Computed values

- NbSi4C5 (P3m1): PBEsol+DMFT largest screened d-shell local moment in the paramagnetic phase 0.204 Bohr magnetons, largest instantaneous d-shell moment m_inst 1.638 Bohr magnetons, effective mass enhancement 1.092
- Ti2WAu (Ama2): PBEsol+DMFT largest screened d-shell local moment in the paramagnetic phase 0.135 Bohr magnetons, largest instantaneous d-shell moment m_inst 1.635 Bohr magnetons, effective mass enhancement 1.112
- Fe2MnGd2 (Immm, no. 71), under 2.5 GPa: PBEsol+DMFT largest screened d-shell local moment in the paramagnetic phase 0.702 Bohr magnetons, largest instantaneous d-shell moment m_inst 2.183 Bohr magnetons, effective mass enhancement 1.743
- MoZr7 (P4/mmm, no. 123): PBEsol+DMFT largest screened d-shell local moment in the paramagnetic phase 0.130 Bohr magnetons, largest instantaneous d-shell moment m_inst 1.779 Bohr magnetons, effective mass enhancement 1.017
- Ir2Mn (Cmmm, no. 65): PBEsol+DMFT largest screened d-shell local moment in the paramagnetic phase 2.556 Bohr magnetons, largest instantaneous d-shell moment m_inst 3.066 Bohr magnetons
- Rh4YP3 (P4/mmm, no. 123): PBEsol+DMFT largest screened d-shell local moment in the paramagnetic phase 0.040 Bohr magnetons, largest instantaneous d-shell moment m_inst 1.201 Bohr magnetons, effective mass enhancement 1.078
- Ba2LaRuO6 (P-1), +1% biaxial strain in the (100) plane: PBEsol+DMFT (remark: not the ground state) largest screened d-shell local moment in the paramagnetic phase 2.383 Bohr magnetons, largest instantaneous d-shell moment m_inst 2.695 Bohr magnetons
- PtCoH6 (R-3, no. 148): PBEsol+DMFT largest screened d-shell local moment in the paramagnetic phase 0.521 Bohr magnetons, largest instantaneous d-shell moment m_inst 1.348 Bohr magnetons, effective mass enhancement 1.991